Compound  Symmetry  System  Theory  E_vac − EF [eV]
Cs2BaIr  Cmcm  (010) surface  r²SCAN+rVV10  2.40
Tm3Mg11  Immm  (100) surface  r2SCAN meta-GGA  3.78